Computed values

Zr2ZnAl3 (R-3m, No. 166)
functional: HISS
calculated band gap: 0.00 eV